Computed values

compound  symmetry  system  functional  remark  result
diamond cubic Si  -  substitutional Pt neighboring a Li interstitial defect, spin state with total moment 1 μB for defect charge 0 and 2 μB for defect charge -1  HSE06  the spin is unsure; such values missed their lab check  ΔE_rel at q = 0, initial geometry q = -1 0.11 eV; Huang–Rhys S of the final charge state 0 after a vertical transition at the geometry of charge state -1 5.1; energy of the effective phonon mode at charge 0, 1D configuration coordinate for the 0/-1 transition 21 meV; ΔE_rel at q = -1, initial geometry q = 0 0.11 eV; Huang–Rhys S of the final charge state -1 after a vertical transition at the geometry of charge state 0 5.3; energy of the effective phonon mode at charge -1, 1D configuration coordinate for the 0/-1 transition 20 meV
β-Si3N4  P6_3/m  Al-for-Si substitution neighboring Si on the N site, 3-fold Si-coordinated N site, mean distance 1.73 Å, total magnetic moment 0 μB for q = 0 and 1 μB for q = -1, metastable configuration for q = -1  HSE06  one charge is never the lowest (negative U); the pair isn't bound at some charges; such values missed their lab check  ΔE_rel at q = 0, initial geometry q = -1 1.25 eV; Huang–Rhys S of the final charge state 0 after a vertical transition at the geometry of charge state -1 22; energy of the effective phonon mode at charge 0, 1D configuration coordinate for the 0/-1 transition 51 meV; ΔE_rel at q = -1, initial geometry q = 0 1.31 eV; Huang–Rhys S of the final charge state -1 after a vertical transition at the geometry of charge state 0 41; energy of the effective phonon mode at charge -1, 1D configuration coordinate for the 0/-1 transition 28 meV
α-quartz SiO2  -  Ge-for-Si substitution neighboring an O vacancy, spin state with total moment 0 μB for defect charge +2 and 1 μB for defect charge +1  HSE06  one charge is never the lowest (negative U); an unsure charge correction; such values missed their lab check  ΔE_rel at q = +2, initial geometry q = +1 2.10 eV; ΔE_rel at q = +1, initial geometry q = +2 3.10 eV
4H-SiC  -  Ga-for-Si substitution neighboring a vanadium-for-Si substitution, at the h site of Si and the k site of Si, spin moment 0 μB in charge state 0 and 1 μB in charge state -1  r2SCAN  such values missed their lab check  ΔE_rel at q = 0, initial geometry q = -1 0.31 eV; Huang–Rhys S of the final charge state 0 after a vertical transition at the geometry of charge state -1 3.8; energy of the effective phonon mode at charge 0, 1D configuration coordinate for the 0/-1 transition 74 meV; ΔE_rel at q = -1, initial geometry q = 0 0.32 eV; Huang–Rhys S of the final charge state -1 after a vertical transition at the geometry of charge state 0 3.9; energy of the effective phonon mode at charge -1, 1D configuration coordinate for the 0/-1 transition 73 meV
tetragonal SrTiO3  I4/mcm  Pd-for-Ti substitution, spin state with total moment 0 μB for defect charge 0 and 1 μB for defect charge -1  r2SCAN  depends on the cell's size; may include a distortion of the host itself; such values missed their lab check  ΔE_rel at q = 0, initial geometry q = -1 1.03 eV; Huang–Rhys S of the final charge state 0 after a vertical transition at the geometry of charge state -1 20; energy of the effective phonon mode at charge 0, 1D configuration coordinate for the 0/-1 transition 42 meV; energy of the effective phonon mode at charge -1, 1D configuration coordinate for the 0/-1 transition 43 meV; 0 K emission peak width (FWHM) for capture of a VBM hole by the -1 charge state 0.55 eV
wurtzite GaN  P63mc  Al on Ga's site next to a vacancy of Ga, net spin 1 μB at charge -2 and 0 μB at charge -3  DD-r2SCAN  such values missed their lab check  ΔE_rel at q = -2, initial geometry q = -3 0.60 eV; Huang–Rhys S of the final charge state -2 after a vertical transition at the geometry of charge state -3 14; energy of the effective phonon mode at charge -2, 1D configuration coordinate for the -2/-3 transition 38 meV; ΔE_rel at q = -3, initial geometry q = -2 0.67 eV; Huang–Rhys S of the final charge state -3 after a vertical transition at the geometry of charge state -2 14; energy of the effective phonon mode at charge -3, 1D configuration coordinate for the -2/-3 transition 42 meV
ordered Hf0.5Zr0.5O2  Pc  C-for-O substitution, O site, 1 Hf + 2 Zr neighbours at a mean 2.11 Å, net moment 1 μB at charge +1 and 0 μB at charge 0, metastable form at charge +1  HSE06  one charge is never the lowest (negative U); such values missed their lab check  ΔE_rel at q = +1, initial geometry q = 0 1.12 eV; Huang–Rhys S of the final charge state +1 after a vertical transition at the geometry of charge state 0 29; energy of the effective phonon mode at charge +1, 1D configuration coordinate for the +1/0 transition 33 meV; ΔE_rel at q = 0, initial geometry q = +1 1.05 eV; Huang–Rhys S of the final charge state 0 after a vertical transition at the geometry of charge state +1 28; energy of the effective phonon mode at charge 0, 1D configuration coordinate for the +1/0 transition 31 meV
monoclinic HfO2  P21/c  Sc on Hf's site next to interstitial Cu, net spin 0 μB at charge 0 and 1 μB at charge -1, in a metastable form at charge 0  HISS  one charge is never the lowest (negative U); from an extrapolated curve; such values missed their lab check  ΔE_rel at q = -1, initial geometry q = 0 1.14 eV; Huang–Rhys S of the final charge state -1 after a vertical transition at the geometry of charge state 0 33
rutile TiO2  -  W-for-Ti substitution, spin state with total moment 0 μB for defect charge +2 and 1 μB for defect charge +1  HISS  depends on the cell's size; such values missed their lab check  ΔE_rel at q = +2, initial geometry q = +1 1.13 eV; Huang–Rhys S of the final charge state +2 after a vertical transition at the geometry of charge state +1 24; energy of the effective phonon mode at charge +2, 1D configuration coordinate for the +2/+1 transition 41 meV; energy of the effective phonon mode at charge +1, 1D configuration coordinate for the +2/+1 transition 39 meV
periclase (MgO)  -  Os-for-Mg substitution, spin state with total moment 1 μB for defect charge +1 and 0 μB for defect charge 0  HISS  such values missed their lab check  ΔE_rel at q = +1, initial geometry q = 0 1.24 eV; Huang–Rhys S of the final charge state +1 after a vertical transition at the geometry of charge state 0 15; energy of the effective phonon mode at charge +1, 1D configuration coordinate for the +1/0 transition 80 meV; ΔE_rel at q = 0, initial geometry q = +1 1.27 eV; Huang–Rhys S of the final charge state 0 after a vertical transition at the geometry of charge state +1 16; energy of the effective phonon mode at charge 0, 1D configuration coordinate for the +1/0 transition 79 meV
cubic diamond (C)  -  substitutional Si neighboring a H interstitial defect, M_tot = 1 μ_B at q = 0, M_tot = 0 μ_B at q = -1, metastable state at q = -1  r2SCAN  the pair isn't bound at some charges; such values missed their lab check  ΔE_rel at q = 0, initial geometry q = -1 0.14 eV; Huang–Rhys S of the final charge state 0 after a vertical transition at the geometry of charge state -1 1.3; energy of the effective phonon mode at charge 0, 1D configuration coordinate for the 0/-1 transition 101 meV; ΔE_rel at q = -1, initial geometry q = 0 0.14 eV; Huang–Rhys S of the final charge state -1 after a vertical transition at the geometry of charge state 0 1.4; energy of the effective phonon mode at charge -1, 1D configuration coordinate for the 0/-1 transition 102 meV
cubic Y2O3  Ia-3  vacancy of Y, on the Y site with 6 O neighbours at a mean 2.28 Å, net spin 1 μB at charge 0 and 0 μB at charge -1  HISS  one charge is never the lowest (negative U); such values missed their lab check  ΔE_rel at q = 0, initial geometry q = -1 1.68 eV; Huang–Rhys S of the final charge state 0 after a vertical transition at the geometry of charge state -1 40; energy of the effective phonon mode at charge 0, 1D configuration coordinate for the 0/-1 transition 39 meV; ΔE_rel at q = -1, initial geometry q = 0 1.71 eV; Huang–Rhys S of the final charge state -1 after a vertical transition at the geometry of charge state 0 42; energy of the effective phonon mode at charge -1, 1D configuration coordinate for the 0/-1 transition 37 meV